Simulation summary

We ran r2SCAN+rVV10 on hexagonal CaZrNi2As2 (P63/mmc, no. 194) and found that its theoretical density is 6.36 g/cm3, its energy relative to the most stable decomposition products is -8 meV/atom, its cohesive energy (E_coh) is 4.99 eV per atom and its DOS at EF is 0.35 per eV per atom.
We ran r²SCAN on the (301) facet of tetragonal Nb2FeB2 (P4/mbm, no. 127) and found that its surface energy is 3.30 J/m^2.
When cubic Cd6MnO8 (Fm-3m, no. 225) is calculated with r²SCAN, the theoretical density is 7.17 g/cm3, the energy relative to the most stable decomposition products is 21 meV/atom and the cohesive energy (E_coh) is 3.57 eV per atom.
We ran r²SCAN on α-MgAgSb and found that its theoretical density is 6.27 g/cm3, its energy relative to the most stable decomposition products is 23 meV/atom and its cohesive energy (E_coh) is 2.64 eV per atom.